DFT results

With r2SCAN+U, we obtain for Sr2CrWO6 (I4/mmm) a ΔE_f of -2.79 eV per atom.
Calculations on ScTaO4 (Pnc2) (no spin) with r2SCAN meta-GGA yield a ΔE_f of -3.47 eV per atom.
With r2SCAN+U, we obtain for FeNbI6 (C2) a ΔE_f of -0.43 eV per atom.
With r2SCAN meta-GGA, we obtain for Na2CdS2 (P2_1/c) a ΔE_f of -1.09 eV per atom.
With r2SCAN meta-GGA, we obtain for CdTa2O6 (Cmc2_1) a ΔE_f of -2.73 eV per atom.
With DFT (PBE), we obtain for LiCdRe3N6 (R3) a ΔE_f of -0.13 eV per atom.
With r2SCAN meta-GGA, we obtain for Fe3Co4Al (R-3m) a ΔE_f of -0.31 eV per atom.
With r2SCAN meta-GGA, we obtain for AlOBr (Pmmn) a ΔE_f of -2.35 eV per atom.
With r2SCAN+U+rVV10, we obtain for K3Mo2Cl9 (R3) a ΔE_f of -1.72 eV per atom.
With r2SCAN meta-GGA, we obtain for CaScSiB7 (Pmc2_1) a ΔE_f of -0.45 eV per atom.
With DFT (PBE), we obtain for Sc3Si (Pm-3m) a ΔE_f of -0.36 eV per atom.
Calculations on NaNiCl4 (Fdd2) with r2SCAN meta-GGA yield a ΔE_f of -1.11 eV per atom.
With HSE06 hybrid DFT, we obtain for SrReO3N (P4_1) a ΔE_f of -1.80 eV per atom.
With r2SCAN meta-GGA, we obtain for K4P2O7 (C2) a ΔE_f of -2.39 eV per atom. Measurements on K4P2O7 (phase not stated) find a formation enthalpy of -3202 kJ/mol, or -2.553 eV/atom.
Calculations on Dy2SeSCl2 (Pmm2) with vdW-DF3-opt2 yield a ΔE_f of -2.23 eV per atom.
Calculations on CaRe2O6 (Pmc2_1) with r2SCAN meta-GGA yield a ΔE_f of -2.09 eV per atom.